Crystal & Space group & Case & Method & Remark & Result \\
\hline
bilayer of a-HfO2 on top of a-Al2O3 & - & Al atom (bonded to 4 O at 1.70 to 1.84 Å; 2.6 Å from the defect's centre; 4.4 Å into the amorphous Al2O3 from the interface) at an O vacancy (charge +2; 5.1 Å into the amorphous Al2O3 from the interface) in a stack & r2SCAN ΔSCF on HSE06 geometries & atoms' shifts narrowly missed their lab check; one small model of the interface; includes a wider rearrangement of the stack; the frozen core made Al's shifts 12% off in test molecules & Al 2p binding energy shift relative to the average inside the defect-free amorphous Al2O3 1.36 eV \\
commensurately strained Al0.25Ga0.75N on (0001) GaN & - & Al atom (bonded to 4 N at 1.87 to 1.91 Å; 2.3 Å from the defect's centre; 0.9 Å into the Al0.25Ga0.75N from the interface at the N face (000-1) of GaN) at interstitial H (charge +1; 2.3 Å into the Al0.25Ga0.75N from the interface at the N face (000-1) of GaN) in a stack & HSE06 ΔSCF & atoms' shifts narrowly missed their lab check; one small model of the interface; the alloy is an ordered stand-in; the frozen core made Al's shifts 12% off in test molecules & Al 2p binding energy shift with respect to the same atom without the defect 0.39 eV \\
bilayer of a-Al2O3 on top of a-InGa3Zn2O8 & - & Al atom (bonded to 5 O at 1.76 to 2.04 Å; 2.2 Å from the defect's centre; 2.5 Å into the amorphous Al2O3 from the interface) at an O vacancy (charge +2; 1.9 Å into the amorphous Al2O3 from the interface) in a stack & r2SCAN ΔSCF on HSE06 geometries & atoms' shifts narrowly missed their lab check; one small model of the interface; the frozen core made Al's shifts 12% off in test molecules & Al 2p binding energy shift with respect to the same atom without the defect 1.18 eV \\
amorphous Al2O3 between Mo(110) electrodes & - & Al atom (bonded to 6 O at 1.85 to 2.09 Å; 3.0 Å into the amorphous Al2O3 from the electrode's outer plane) in a stack & LAK ΔSCF on r2SCAN geometries & atoms' shifts narrowly missed their lab check; one small model of the interface; the stack has a lower, rebuilt form; the shift's zero is unsure by a few tenths of an eV; the frozen core made Al's shifts 12% off in test molecules & Al 2p BE shift (reference: mean peak position in amorphous Al2O3, 3–5.5 Å from the metal) -0.24 eV \\
hexagonal La2O3 & P-3m1 & Al on La's site next to Hf on La's site, charge +1, atom: Al with 4 O at 1.77 to 1.81 Å, part of the defect & r2SCAN ΔSCF & such values missed their lab check, which had only other elements & Al 2p BE shift referenced to the aluminum-on-lanthanum defect with charge 0 0.02 eV; initial-state Al 2p binding-energy shift with respect to the Al_La defect with charge 0 0.00 eV; final-state component of the Al 2p CLS (vs. Al_La with q = 0) 0.02 eV \\
Al2O3 on Si(001) & - & Al atom (bonded to 4 O at 1.82 to 2.04 Å and 1 Al at 2.78 Å; 1.6 Å from the defect's centre; 2.5 Å into the amorphous Al2O3 from the interface) at an O vacancy (charge 0; 2.8 Å into the amorphous Al2O3 from the interface) in a stack & HSE06 ΔSCF & atoms' shifts narrowly missed their lab check; one small model of the interface; the frozen core made Al's shifts 12% off in test molecules & Al 2p binding energy shift relative to the average inside the defect-free amorphous Al2O3 -0.65 eV \\
cation-terminated In0.5Ga0.5As(001) capped with Al2O3 & - & Al atom (bonded to 4 O at 1.75 to 1.79 Å; 1.9 Å from the defect's centre; 3.3 Å into the amorphous Al2O3 from the interface) at an O vacancy (charge 0; 1.7 Å into the amorphous Al2O3 from the interface) in a stack & r2SCAN ΔSCF on HSE06 geometries & atoms' shifts narrowly missed their lab check; one small model of the interface; the alloy is an ordered stand-in; includes a wider rearrangement of the stack; its carriers may lie in a trap of the stack's own; the frozen core made Al's shifts 12% off in test molecules & Al 2p binding energy shift with respect to the same atom without the defect 0.95 eV \\
Al2O3-on-GaN heterostructure with (0001) substrate orientation & - & Al atom (bonded to 4 O at 1.76 to 1.80 Å; 2.5 Å from the defect's centre; 1.6 Å into the amorphous Al2O3 from the interface at the N face (000-1) of GaN) at an N vacancy (charge +1; 0.9 Å into the GaN from the interface at the N face (000-1) of GaN) in a stack & PBEsol ΔSCF on HSE06 geometries & atoms' shifts narrowly missed their lab check; one small model of the interface; the glass has partly ordered; the frozen core made Al's shifts 12% off in test molecules & Al 2p binding energy shift with respect to the same atom without the defect 0.69 eV; Al 2p chemical shift due to initial-state effects, relative to the same atom in the defect-free system 0.53 eV; screening part of the defect-induced Al 2p core-level shift (same atom, with vs. without the defect) 0.16 eV \\
C-type yttrium(III) oxide & - & (Al_Y + Si_Y) complex, charge -1, on the Y site with 6 O at 2.28 Å and the Y site with 6 O at 2.25 to 2.33 Å, atom: Al with 4 O at 1.79 to 1.88 Å, part of the defect & PBEsol ΔSCF on r2SCAN geometries & such values missed their lab check, which had only other elements & Al 2p BE shift referenced to the aluminum-on-yttrium defect with charge 0 -0.67 eV \\
wurtzite AlN & P63mc & Ga on Al's site next to a vacancy of N, charge +3, atom: Al with 4 N at 1.83 to 2.20 Å and 3 Al at 2.64 Å, 2.6 Å from the defect & r2SCAN ΔSCF & such values missed their lab check, which had only other elements & Al 2p XPS chemical shift relative to the defect-free host 1.72 eV; initial-state Al 2p binding-energy shift with respect to the pristine crystal 1.71 eV; final-state contribution to the Al 2p core-level shift relative to the perfect crystal 0.01 eV \\
amorphous Al2O3 on the (-201) surface of β-Ga2O3 & - & Al atom (bonded to 4 O at 1.75 to 1.87 Å; 2.4 Å from the defect's centre; 0.1 Å into the amorphous Al2O3 from the interface) at an O vacancy with added H (charge +3; 1.6 Å into the amorphous Al2O3 from the interface) in a stack & PBEsol ΔSCF on HSE06 geometries & atoms' shifts narrowly missed their lab check; one small model of the interface; the glass has partly ordered; includes a wider rearrangement of the stack; atoms move off their sites; the passivant doesn't stay bonded at the defect; the frozen core made Al's shifts 12% off in test molecules & Al 2p binding energy shift with respect to the same atom without the defect 0.75 eV; Al 2p chemical shift due to initial-state effects, relative to the same atom in the defect-free system 0.80 eV; screening part of the defect-induced Al 2p core-level shift (same atom, with vs. without the defect) -0.05 eV \\
amorphous Al2O3 on amorphous InGaZnO4 & - & Al atom (bonded to 4 O at 1.72 to 1.87 Å; bonded to the added O; 3.8 Å into the amorphous Al2O3 from the interface) at interstitial O (charge 0; 2.3 Å into the amorphous Al2O3 from the interface) in a stack & PBEsol ΔSCF on HSE06 geometries & atoms' shifts narrowly missed their lab check; one small model of the interface; includes a wider rearrangement of the stack; atoms move off their sites; the frozen core made Al's shifts 12% off in test molecules & Al 2p binding energy shift with respect to the same atom without the defect 0.73 eV; Al 2p chemical shift due to initial-state effects, relative to the same atom in the defect-free system 0.74 eV; screening part of the defect-induced Al 2p core-level shift (same atom, with vs. without the defect) -0.01 eV \\
4H-carborundum & - & defect pair of Al substituting for Si and vanadium substituting for Si, 4H polytype, charge 0, on the Si site with 4 C at 1.89 to 1.90 Å and the Si site with 4 C at 1.88 to 1.89 Å, atom: Al with 4 C at 1.96 to 2.03 Å, part of the defect & PBEsol ΔSCF on r2SCAN geometries & such values missed their lab check, which had only other elements & Al 2p BE shift referenced to the aluminum-on-silicon defect with charge -1 0.59 eV \\
bilayer of a-Al2O3 on top of a-In3GaZn2O8 & - & Al atom (bonded to 3 O at 1.75 to 1.81 Å and 1 In at 2.89 Å; 1.6 Å from the defect's centre; 0.3 Å into the amorphous Al2O3 from the interface) at an O vacancy (charge 0; 0.6 Å into the amorphous In3GaZn2O8 from the interface) in a stack & PBEsol ΔSCF on HSE06 geometries & atoms' shifts narrowly missed their lab check; one small model of the interface; the frozen core made Al's shifts 12% off in test molecules & Al 2p binding energy shift with respect to the same atom without the defect -0.19 eV; Al 2p chemical shift due to initial-state effects, relative to the same atom in the defect-free system 0.66 eV; screening part of the defect-induced Al 2p core-level shift (same atom, with vs. without the defect) -0.85 eV \\
rhombohedral lanthanum aluminum oxide & #167 & (N_O + V_O) complex, charge +1, atom: Al with 4 O at 1.79 to 1.91 Å and 1 N at 1.86 Å, 1.9 Å from the defect & HSE06 ΔSCF on r2SCAN geometries & such values missed their lab check, which had only other elements & Al 2p XPS chemical shift relative to the defect-free host -0.38 eV \\
bilayer of a-ZrO2 on top of a-Al2O3 & - & Al atom (bonded to 4 O at 1.72 to 2.08 Å; 1.8 Å from the defect's centre; 1.6 Å into the amorphous Al2O3 from the interface) at an O vacancy (charge 0; 2.0 Å into the amorphous Al2O3 from the interface) in a stack & HSE06 ΔSCF & atoms' shifts narrowly missed their lab check; one small model of the interface; the frozen core made Al's shifts 12% off in test molecules & Al 2p binding energy shift with respect to the same atom without the defect -0.74 eV \\
alpha-aluminium oxide & - & Pt_i center, charge +4, atom: Al with 6 O at 1.77 to 2.07 Å, 2.4 Å from the defect & r2SCAN ΔSCF & such values missed their lab check, which had only other elements; metastable, as the same atoms form a lower defect & Al 2p XPS chemical shift relative to the defect-free host 2.00 eV; initial-state Al 2p binding-energy shift with respect to the pristine crystal 2.16 eV; final-state contribution to the Al 2p core-level shift relative to the perfect crystal -0.16 eV \\
orthorhombic Hf0.5Zr0.5O2(100) slab supported on non-crystalline Al2O3 & - & Al atom (bonded to 6 O at 1.86 to 2.06 Å; bonded to the added O; 2.4 Å into the amorphous Al2O3 from the interface) at interstitial O (charge -2; 3.4 Å into the amorphous Al2O3 from the interface) in a stack & HSE06 ΔSCF & atoms' shifts narrowly missed their lab check; one small model of the interface; the alloy is an ordered stand-in; includes a wider rearrangement of the stack; a lower structure may be missing; the frozen core made Al's shifts 12% off in test molecules & Al 2p binding energy shift with respect to the same atom without the defect -0.75 eV \\
monoclinic gallia & - & (Al_Ga + Ge_Ga) complex, charge +1, on the Ga site with 6 O at 1.94 to 2.07 Å and the Ga site with 4 O at 1.84 to 1.87 Å, atom: Al with 6 O at 1.87 to 1.98 Å, part of the defect & PBEsol ΔSCF on r2SCAN geometries & such values missed their lab check, which had only other elements & Al 2p BE shift referenced to the aluminum-on-gallium defect with charge 0 0.44 eV \\